Computed values

Within DFT (PBE), double perovskite Cs₂NaYCl₆ is found to have a m_e* of 1.69 m₀.

Within r2SCAN meta-GGA, ZrO2 (space group Pbcn) is found to have a m_e* of 1.57 m₀.

tetragonal Cd₄ZnSe₅ (cadmium zinc selenide) (space group I4̄m2, no. 119) (under uniaxial strain of +1.6% in the [001] direction, other dimensions fixed) was studied in mBJ, where its m_e* equals 0.17 m₀.

Within DFT-LDA, monoclinic WMoSSe₃ (space group Cm, no. 8) (remark: doubtful) is found to have a m_e* of 0.53 m₀.

rhombohedral NiPSe₃ (space group R3, no. 146) ((0001) plane strained biaxially by +1.5%, remaining dimensions unchanged) was studied in r2SCAN+rVV10, where its m_e* equals 1.42 m₀.

Ba3ZrTi2O9 (space group Pmm2) (-2% uniaxial strain along [001]) was studied in DFT (PBEsol), where its m_e* equals 0.75 m₀.

Within revPBE, CaCrO4 (space group I41/amd) (-0.75% biaxial strain in the (001) plane) is found to have a m_e* of 1.47 m₀.

2H-WSSe (biaxial ε_∥ = +2%, (0001) plane) was studied in GFN1-xTB (tight binding), where its m_e* equals 0.60 m₀.

An isolated sheet of YInTe₂Cl₂ (in-plane ε_xx = ε_yy = +4.8%) was studied in revPBE, where its m_e* equals 0.59 m₀.

Within PBE+D3(BJ), tetragonal CdZnTe₂ (cadmium zinc telluride) (space group P4̄m2, no. 115) (biaxial ε_∥ = +1.2%, (110) plane) is found to have a m_e* of 0.07 m₀.

Within DFT-LDA, YScGa2O6 (space group P21/c) (-3% biaxial strain in the (001) plane, other dimensions held) is found to have a m_e* of 0.40 m₀.

Within TASK, trigonal MgZn₂S₃ (magnesium zinc sulfide) (space group P3m1, no. 156) is found to have a m_e* of 0.26 m₀.

hexagonal Al₂TeSe (space group P6̄m2, no. 187) (sheared by +3% between the [112̄0] and [0001] axes) was studied in PBE+D3(BJ) (remark: doubtful), where its m_e* equals 0.44 m₀.

orthorhombic K₂CuAs (potassium copper arsenide) (space group Cmcm, no. 63) (biaxial ε_∥ = -0.75%, (001) plane) was studied in DFT (PBE), where its m_e* equals 0.28 m₀.

Ruddlesden-Popper Sr2SnO4 (space group I4/mmm) (+0.8% biaxial strain in the (110) plane) was studied in mBJ, where its m_e* equals 0.45 m₀.

orthorhombic Sr₂TiSnO₆ (strontium titanium tin oxide) (space group Pmm2, no. 25) (at p = 2.5 GPa) was studied in DFT (PBEsol) (remark: doubtful), where its m_e* equals 0.97 m₀.

Within AM05, orthorhombic Ba₂ZrTiO₆ (barium zirconium titanium oxide) (space group Pmm2, no. 25) is found to have a m_e* of 0.67 m₀.

In3Ga4AlSe8 (space group P3m1) (-1% uniaxial strain along [1-100]) was studied in PBE+D3(BJ), where its m_e* equals 0.11 m₀.

tetragonal GaPO₄ (space group I4̄, no. 82) was studied in DFT (PBEsol), where its m_e* equals 0.57 m₀.

Within PBE+D4, AuCu2I3 (space group P3m1) (-2.4% uniaxial strain along [11-20]) is found to have a m_e* of 0.10 m₀.

monoclinic MgZnW₂O₈ (magnesium zinc tungsten oxide) (space group P2, no. 3) (biaxial ε_∥ = +3%, (001) plane) was studied in r2SCAN meta-GGA, where its m_e* equals 1.54 m₀.

Within DFT (PBE), trigonal MgZnSe₂ (magnesium zinc selenide) (space group P3m1, no. 156) is found to have a m_e* of 0.14 m₀.

LiAsF6 (space group R-3) was studied in r2SCAN meta-GGA, where its m_e* equals 0.98 m₀.

orthorhombic Cd₃SeTe₂ (space group Imm2, no. 44) (biaxial ε_∥ = +0.75%, (010) plane) was studied in DFT (PBEsol), where its m_e* equals 0.05 m₀.